crystal, symmetry, theory, result
RbNaMnI4 (rubidium sodium manganese iodide), P2_1/m, r2SCAN+U+rVV10, magnitude of the Mn spin magnetic moment with spin-orbit coupling 4.48 Bohr magnetons
MgPtSbO6, P-31c, r2SCAN meta-GGA, magnitude of the Pt spin magnetic moment with spin-orbit coupling 0.16 Bohr magnetons; total spin magnetization with SOC 0.68 μB per formula unit